Calculated properties

compound  space group  theory  result
MgHBr  Pbca  HSE06  calculated E_gap 5.19 eV
AuCu₃Sr₂Ge₄  No. 115  r²SCAN  interband contribution to ε_2 at 3 eV 9.8; interband contribution to ε_2 at 5 eV 6.9